{"formula": "ZnO", "sg": "P63mc", "case": "wurtzite structure, in shear on (11-22) along [-1-123], other stresses relaxed", "xc": "r2SCAN meta-GGA", "length of the most stretched Zn–O bond at 17.5% shear strain [Å]": 1.986, "length of the most stretched Zn–O bond at 21% shear strain [Å]": 1.993, "length of the most stretched Zn–O bond at 24.5% shear strain [Å]": 1.999, "length of the most stretched Zn–O bond at 26.2% shear strain [Å]": 2.003, "length of the most stretched Zn–O bond at 28% shear strain [Å]": 2.007}